Relaxed structures from a DFT study of interstitial Zn at the As core of the 90° Shockley partial in AlAs (F-43m)

They can include metastable forms and reference structures, such as a clean host or a free molecule. Learned potentials proposed many of the starting structures, and made any amorphous part.

The defect in the dipole's cell (Al288As288Zn, charge +1, net moment 1 μB), relaxed in r2SCAN:
577
Lattice="19.6482 -19.728 0.0167 22.0094 19.728 -0.0284 0 0 16.0645" pbc="T T T"
Al 22.735 -16.017 0.018
As 22.627 -13.558 0.015
Al 18.004 -12.738 0.011
Al 24.916 -12.691 0.007
As 10.987 -10.273 0.019
As 17.978 -10.276 0.012
As 24.893 -10.245 0.009
Al 20.303 -9.453 0.013
Al 27.203 -9.445 0.002
As 20.347 -6.991 0.015
As 27.225 -6.994 0.013
Al 15.723 -6.167 0.009
Al 22.667 -6.159 0.015
Al 29.535 -6.215 0.028
Al 8.629 -6.123 0.015
As 29.587 -3.754 0.024
As 8.551 -3.657 0.019
As 15.857 -3.704 0.007
As 22.802 -3.695 0.017
Al 3.849 -2.863 0.003
Al 18.22 -2.882 0.017
Al 25.128 -2.862 0.015
As 18.568 -0.435 0.015
Al 20.899 0.419 0.02
As 21.174 2.872 0.009
As 14.34 3.031 -0.009
Al 16.663 3.747 0.006
Al 23.504 3.714 0.009
Al 30.605 3.666 0.033
As 30.631 6.14 0.009
As 16.731 6.189 0.007
As 23.623 6.173 0.006
Al 19.034 6.997 0.002
Al 25.951 6.997 0.007
Al 32.974 6.968 -0.012
As 12.15 9.445 0.001
As 19.063 9.449 -0.004
As 25.999 9.46 -0.001
Al 14.465 10.207 0.01
Al 21.368 10.275 -0.009
Al 28.325 10.291 0.002
As 14.45 12.645 0.029
As 28.315 12.757 -0.01
Al 23.649 13.565 -0.02
Al 31.908 -3.067 0.138
As 3.502 -0.414 0.062
Al 8.014 0.436 0.055
Al 14.065 0.633 0.174
As 32.422 -0.657 0.501
Al 11.522 0.646 1.547
As 34.646 -0.62 1.617
As 12.26 -3.606 1.877
Al 39.447 0.445 1.886
As 10.953 2.984 1.945
As 20.093 15.979 1.947
As 22.092 19.299 1.944
As 16.965 -16.864 1.995
Al 19.29 -16.02 2.022
As 19.164 -13.568 2.02
As 26.063 -13.51 2
Al 14.462 -12.793 2.017
Al 21.479 -12.736 2.023
As 14.474 -10.307 2.02
As 21.451 -10.279 2.02
As 28.334 -10.253 2.009
Al 16.809 -9.469 2.023
Al 30.645 -9.49 2.024
Al 9.824 -9.412 2.031
Al 23.759 -9.439 2.022
As 30.639 -7.052 2.037
As 16.862 -6.995 2.029
As 23.799 -6.982 2.023
As 9.844 -6.918 2.024
Al 19.202 -6.171 2.026
Al 26.108 -6.161 2.022
Al 12.195 -6.094 1.961
As 5.059 -3.665 2.023
As 19.344 -3.706 2.033
As 26.22 -3.701 2.027
Al 35.166 -3.043 1.957
Al 14.687 -2.856 1.991
Al 21.689 -2.863 2.028
Al 28.531 -2.898 2.038
As 22.043 -0.412 2.019
As 28.799 -0.437 1.999
Al 17.495 0.417 2.022
Al 24.413 0.424 1.997
As 4.233 2.874 2.004
As 17.739 2.87 2.013
As 24.671 2.879 2.005
Al 34.135 3.586 1.965
Al 20.051 3.708 2.014
Al 27.028 3.687 2.005
Al 6.489 3.774 1.976
Al 13.23 3.822 2.012
As 34.128 6.075 1.997
As 13.287 6.249 2.013
As 20.164 6.165 2.01
As 27.122 6.157 2.007
Al 8.707 7.036 1.97
Al 15.601 6.994 2.02
Al 22.476 7.001 2.011
Al 29.461 6.979 2.024
As 15.614 9.435 2.025
As 22.522 9.461 2.003
As 29.505 9.459 2.009
Al 17.912 10.25 2.004
Al 24.839 10.293 2.004
As 17.888 12.702 1.988
As 24.824 12.757 1.994
Al 20.184 13.526 1.98
Al 27.145 13.597 2
Al 22.372 16.839 1.963
Al 32.957 -6.35 2.077
As 32.942 -3.933 2.139
Al 7.382 -2.789 2.058
As 15.178 -0.426 2.065
Al 4.69 0.433 2.05
As 31.704 2.827 2.081
As 7.081 -0.334 2.175
Al 31.057 0.436 2.19
As 11.813 -0.417 3.753
Al 11.192 -2.804 3.943
As 38.628 -0.515 3.939
Al 34.153 0.381 3.854
As 20.445 -16.862 4.024
Al 22.748 -16.019 4.032
As 15.617 -13.673 4.027
As 22.633 -13.561 4.027
Al 17.965 -12.797 4.027
Al 24.93 -12.718 4.025
As 10.984 -10.29 4.033
As 17.96 -10.324 4.025
As 24.901 -10.262 4.026
Al 20.289 -9.476 4.027
Al 13.311 -9.429 4.018
Al 27.204 -9.44 4.021
As 20.347 -7.01 4.027
As 27.226 -6.988 4.031
As 13.341 -6.935 4
Al 22.667 -6.16 4.03
Al 29.533 -6.204 4.044
Al 15.698 -6.141 4.029
Al 8.688 -6.022 4.036
As 36.35 -3.756 3.977
As 15.801 -3.666 4.039
As 22.813 -3.699 4.032
As 8.719 -3.503 4.043
Al 3.823 -2.872 4.022
Al 18.185 -2.867 4.028
Al 25.138 -2.857 4.044
As 3.497 -0.418 4.012
As 25.482 -0.406 4.045
Al 1.177 0.417 3.991
Al 20.883 0.42 4.024
As 35.266 2.686 4.01
As 14.319 2.879 3.989
As 21.184 2.873 4.016
As 28.163 2.875 4.045
As 7.557 3.023 4.011
Al 37.759 3.574 3.985
Al 16.621 3.698 4.022
Al 23.515 3.713 4.013
Al 9.846 3.815 3.997
As 16.717 6.152 4.024
As 23.634 6.176 4.013
As 9.854 6.254 3.971
Al 32.961 6.946 4.015
Al 12.152 7.04 4.02
Al 19.022 6.977 4.019
Al 25.962 7.007 4.012
As 19.056 9.432 4.012
As 12.155 9.475 4.02
As 26.017 9.478 4.008
Al 14.474 10.222 4.042
Al 21.361 10.266 4.012
Al 28.347 10.322 4.014
As 21.333 12.724 4.001
As 28.365 12.808 4.004
Al 16.749 13.509 3.996
Al 23.638 13.555 4
As 23.53 16.013 3.985
Al 18.994 16.763 3.986
As 29.592 -3.747 4.057
Al 31.891 -2.987 4.121
As 18.529 -0.417 4.066
Al 14.089 0.418 4.084
Al 27.826 0.43 4.083
Al 30.536 3.669 4.102
As 30.613 6.139 4.051
As 14.47 12.658 4.068
As 31.953 -0.509 4.213
Al 8.056 0.628 4.283
Zn 36.641 0.383 4.676
Al 10.36 0.625 5.418
As 16.946 -16.914 6.035
Al 19.278 -16.04 6.029
As 19.155 -13.583 6.036
As 26.062 -13.51 6.046
Al 14.456 -12.794 6.034
Al 21.474 -12.745 6.034
As 14.471 -10.31 6.016
As 21.447 -10.283 6.035
As 28.343 -10.25 6.025
Al 16.807 -9.475 6.028
Al 30.651 -9.468 6.041
Al 9.822 -9.414 6.039
Al 23.757 -9.437 6.03
As 16.862 -7.006 6.022
As 23.801 -6.978 6.037
As 30.657 -7.027 6.048
As 9.844 -6.921 6.039
Al 19.198 -6.178 6.028
Al 26.113 -6.152 6.04
Al 12.192 -6.083 6.026
As 5.027 -3.702 6.025
As 19.335 -3.716 6.024
As 12.255 -3.591 6.031
Al 35.245 -2.994 6.009
Al 21.672 -2.871 6.028
Al 7.336 -2.812 6.037
As 34.907 -0.573 6.001
As 21.996 -0.419 6.023
Al 24.314 0.442 6.019
Al 39.524 0.38 6.033
As 4.216 2.878 6.032
As 17.736 2.862 6.028
As 24.643 2.891 6.031
As 10.98 2.953 5.957
Al 20.05 3.695 6.024
Al 26.988 3.725 6.044
Al 6.483 3.769 6.044
Al 13.263 3.751 6.005
As 34.126 6.075 6.022
As 13.288 6.198 6.009
As 20.165 6.156 6.025
As 27.106 6.184 6.032
Al 8.711 7.033 5.992
Al 15.593 6.983 6.034
Al 22.478 6.989 6.022
As 15.614 9.427 6.046
As 22.52 9.449 6.018
As 29.5 9.47 6.029
Al 17.914 10.246 6.019
Al 24.836 10.278 6.017
As 17.892 12.698 6.007
As 24.812 12.738 6.008
Al 20.189 13.526 6.022
Al 27.13 13.57 6.008
As 20.1 15.98 6.024
Al 22.387 16.833 6.012
As 22.186 19.299 6.035
Al 32.96 -6.259 6.081
As 32.97 -3.816 6.132
As 26.239 -3.69 6.054
Al 28.554 -2.866 6.077
Al 14.664 -2.809 6.069
As 6.773 -0.411 6.109
As 28.941 -0.417 6.135
Al 4.503 0.419 6.07
Al 17.371 0.416 6.082
As 31.717 2.827 6.146
Al 34.125 3.585 6.067
Al 29.447 6.994 6.053
As 14.99 -0.359 6.203
Al 31.34 0.398 6.381
As 10.23 -0.411 7.693
Al 10.846 -2.795 7.943
Al 35.999 0.426 7.908
As 20.434 -16.86 8.048
As 15.667 -13.573 8.04
As 22.628 -13.558 8.044
Al 17.996 -12.745 8.044
Al 24.917 -12.69 8.039
As 10.979 -10.285 8.049
As 17.973 -10.283 8.04
As 24.895 -10.243 8.04
Al 13.316 -9.456 8.028
Al 20.297 -9.456 8.042
Al 27.204 -9.44 8.032
As 13.369 -6.978 8.008
As 20.339 -6.995 8.042
As 27.23 -6.989 8.044
Al 15.717 -6.168 8.033
Al 22.658 -6.16 8.042
Al 8.617 -6.132 8.049
As 36.329 -3.818 8.028
As 15.851 -3.708 8.03
As 22.78 -3.699 8.043
Al 18.21 -2.882 8.038
Al 25.098 -2.857 8.041
As 18.571 -0.438 8.029
As 25.38 -0.402 8.04
As 38.317 -0.443 8
Al 20.884 0.422 8.025
Al 27.695 0.448 8.027
As 35.448 2.835 8.022
As 7.625 2.883 8.018
As 21.177 2.873 8.038
As 14.402 3.02 8.025
Al 23.502 3.717 8.043
Al 37.782 3.699 8.016
Al 9.874 3.784 7.967
Al 16.685 3.762 8.038
As 9.85 6.227 7.99
As 16.752 6.202 8.039
As 23.622 6.175 8.038
Al 12.155 7.004 8.016
Al 19.048 7.006 8.034
Al 25.948 7 8.046
Al 32.952 6.951 8.032
As 12.154 9.443 8.019
As 19.07 9.457 8.031
As 25.995 9.461 8.034
Al 14.458 10.232 8.049
Al 21.375 10.272 8.031
Al 28.322 10.283 8.04
As 21.348 12.727 8.03
As 28.306 12.747 8.024
Al 16.743 13.469 8.024
Al 23.653 13.558 8.024
As 23.555 16.014 8.022
Al 18.927 16.817 8.019
Al 22.732 -16.017 8.051
Al 29.541 -6.214 8.058
As 29.613 -3.758 8.076
As 8.532 -3.674 8.053
Al 3.851 -2.868 8.052
As 3.519 -0.417 8.135
Al 1.204 0.425 8.103
Al 7.943 0.408 8.08
As 28.128 2.884 8.062
Al 30.51 3.666 8.136
As 30.603 6.138 8.073
As 14.441 12.678 8.077
Al 31.924 -3.031 8.202
Al 13.974 0.622 8.292
As 32.324 -0.609 8.6
Al 11.651 0.616 9.397
As 34.699 -0.587 9.708
As 12.267 -3.589 9.893
As 16.977 -16.852 10.038
As 26.062 -13.518 10.03
Al 14.461 -12.778 10.05
As 14.47 -10.295 10.044
As 21.449 -10.278 10.049
As 28.335 -10.262 10.035
Al 30.652 -9.513 10.044
As 23.786 -6.988 10.05
Al 26.096 -6.176 10.049
Al 12.198 -6.077 9.984
As 26.185 -3.716 10.046
Al 35.144 -3.013 10.001
Al 14.705 -2.829 10.019
As 28.744 -0.457 10.012
Al 24.274 0.445 10.045
Al 39.375 0.427 10.014
As 4.228 2.871 10.038
As 10.962 2.939 9.962
As 17.758 2.865 10.044
Al 34.156 3.574 10.034
Al 6.486 3.764 10.001
Al 13.225 3.807 10.005
As 34.128 6.072 10.025
As 13.29 6.241 10.039
As 20.17 6.164 10.044
Al 8.707 7.028 9.994
Al 15.601 6.993 10.043
Al 22.479 6.999 10.048
As 22.525 9.458 10.042
Al 17.915 10.248 10.043
Al 24.84 10.292 10.043
As 17.888 12.698 10.041
As 24.827 12.753 10.036
Al 20.178 13.539 10.031
Al 27.146 13.593 10.037
As 20.079 15.998 10.023
Al 22.363 16.844 10.02
As 22.045 19.3 10.036
Al 19.29 -16.015 10.054
As 19.169 -13.56 10.05
Al 21.481 -12.735 10.052
Al 16.808 -9.462 10.051
Al 9.824 -9.408 10.062
Al 23.755 -9.443 10.051
As 30.65 -7.082 10.05
As 16.856 -6.992 10.055
As 9.849 -6.916 10.052
Al 32.944 -6.302 10.128
Al 19.193 -6.171 10.053
As 5.06 -3.672 10.066
As 19.323 -3.708 10.06
Al 21.66 -2.865 10.053
Al 28.489 -2.92 10.058
Al 7.381 -2.796 10.096
As 15.272 -0.432 10.089
As 21.951 -0.411 10.06
Al 4.694 0.432 10.115
Al 17.542 0.406 10.065
As 31.716 2.772 10.138
As 24.641 2.89 10.06
Al 20.058 3.706 10.05
Al 26.996 3.715 10.08
As 27.109 6.177 10.061
Al 29.455 6.981 10.086
As 15.615 9.435 10.051
As 29.506 9.461 10.052
As 32.9 -3.867 10.241
As 7.066 -0.344 10.229
Al 31.01 0.389 10.414
As 11.805 -0.399 11.704
Al 35.752 0.414 11.846
As 38.141 -0.425 11.937
Al 27.185 -9.486 12.048
Al 13.314 -9.415 12.044
As 13.342 -6.925 12.025
As 29.483 -3.917 12.041
As 36.292 -3.756 12.031
Al 11.211 -2.775 11.961
Al 14.09 0.399 12.045
Al 27.669 0.42 11.993
As 14.316 2.869 11.997
As 35.443 2.854 12.008
As 7.56 3.015 12.036
Al 16.615 3.689 12.037
Al 37.787 3.694 12.006
Al 9.851 3.807 11.978
As 16.717 6.145 12.048
As 9.851 6.247 11.997
Al 12.149 7.03 12.039
Al 19.021 6.972 12.05
Al 32.972 6.958 12.039
As 19.058 9.427 12.047
As 26.019 9.486 12.049
Al 21.36 10.267 12.046
As 21.334 12.727 12.038
As 28.373 12.813 12.038
Al 16.728 13.51 12.039
Al 23.639 13.559 12.037
As 23.532 16.017 12.028
Al 18.898 16.849 12.001
As 20.448 -16.854 12.059
Al 22.749 -16.02 12.066
As 15.671 -13.574 12.05
As 22.628 -13.566 12.06
Al 17.999 -12.744 12.055
Al 24.924 -12.735 12.053
As 10.987 -10.28 12.062
As 17.977 -10.283 12.055
As 24.882 -10.286 12.056
Al 20.3 -9.459 12.057
As 20.343 -6.998 12.057
As 27.183 -7.048 12.055
Al 29.499 -6.335 12.056
Al 22.658 -6.162 12.057
Al 15.701 -6.139 12.061
Al 8.697 -6.019 12.064
As 15.804 -3.67 12.07
As 22.78 -3.703 12.057
As 8.736 -3.502 12.07
Al 3.824 -2.869 12.06
Al 18.185 -2.867 12.067
Al 25.095 -2.873 12.054
As 3.493 -0.415 12.075
As 18.548 -0.421 12.125
As 25.364 -0.416 12.051
Al 1.161 0.423 12.052
Al 20.876 0.424 12.095
As 28.18 2.849 12.08
As 21.177 2.876 12.065
Al 30.595 3.625 12.146
Al 23.501 3.723 12.065
As 30.629 6.111 12.097
As 23.63 6.183 12.057
Al 25.955 7.02 12.061
As 12.149 9.463 12.052
Al 14.468 10.208 12.064
Al 28.35 10.33 12.05
As 14.46 12.641 12.091
Al 31.701 -3.048 12.239
Al 8.079 0.625 12.307
As 31.169 -0.63 12.737
Al 10.404 0.64 13.392
As 28.894 -0.611 13.846
As 34.848 -0.467 13.894
As 16.955 -16.859 14.047
Al 28.467 -3.031 14.041
Al 35.138 -2.936 14.023
Al 39.304 0.413 13.971
As 10.97 2.968 13.968
Al 34.257 3.699 14.046
Al 13.246 3.757 13.99
As 13.284 6.201 14.038
As 34.187 6.161 14.043
Al 8.71 7.022 14.018
Al 17.911 10.244 14.049
As 17.887 12.698 14.036
As 24.819 12.743 14.041
Al 20.172 13.552 14.036
Al 27.137 13.576 14.038
As 20.062 16.017 14.012
Al 22.352 16.857 14.025
As 22.021 19.315 14.012
Al 19.279 -16.027 14.061
As 19.161 -13.569 14.066
As 26.061 -13.514 14.079
Al 14.505 -12.728 14.056
Al 21.476 -12.744 14.068
As 14.491 -10.26 14.05
As 21.442 -10.285 14.067
As 28.336 -10.264 14.059
Al 23.748 -9.454 14.062
Al 30.647 -9.493 14.079
Al 9.827 -9.41 14.07
Al 16.826 -9.448 14.063
As 30.642 -7.056 14.086
As 16.871 -6.986 14.059
As 23.775 -7.001 14.067
As 9.85 -6.918 14.07
Al 32.951 -6.309 14.106
Al 19.207 -6.168 14.067
Al 26.085 -6.206 14.066
Al 12.198 -6.085 14.056
As 26.157 -3.754 14.067
As 5.042 -3.696 14.054
As 19.341 -3.709 14.066
As 12.259 -3.594 14.055
Al 21.679 -2.868 14.072
Al 7.354 -2.818 14.059
Al 14.666 -2.834 14.1
As 22.008 -0.419 14.085
Al 4.549 0.424 14.107
Al 17.385 0.417 14.117
Al 24.323 0.445 14.071
As 4.226 2.879 14.066
As 17.718 2.863 14.061
As 24.652 2.892 14.068
Al 20.038 3.696 14.066
Al 27.004 3.716 14.059
Al 6.491 3.769 14.068
As 20.158 6.155 14.061
As 27.114 6.179 14.064
Al 15.593 6.974 14.054
Al 22.471 6.992 14.06
Al 29.455 6.997 14.075
As 15.615 9.415 14.068
As 22.52 9.451 14.052
As 29.505 9.473 14.059
Al 24.835 10.283 14.053
As 32.925 -3.872 14.152
As 6.834 -0.408 14.162
As 14.99 -0.376 14.188
As 31.927 2.837 14.153
Al 32.609 0.451 14.362
As 10.377 -0.384 15.728
Al 35.955 0.429 15.884
As 13.373 -6.971 16.047
As 36.302 -3.788 16.008
Al 10.879 -2.81 15.982
As 25.539 -0.412 16.009
As 38.257 -0.442 16.013
Al 1.173 0.423 16.048
Al 27.91 0.434 15.986
As 28.217 2.874 16.039
As 35.463 2.851 16.048
Al 37.793 3.711 16.031
Al 9.874 3.799 15.98
As 9.85 6.235 16.027
Al 12.154 7.007 16.049
As 21.344 12.732 16.038
Al 16.733 13.485 16.039
As 23.551 16.023 16.024
Al 18.91 16.821 16.024
As 20.435 -16.856 16.073
As 15.675 -13.56 16.07
Al 13.326 -9.448 16.068
As 7.633 2.894 16.055
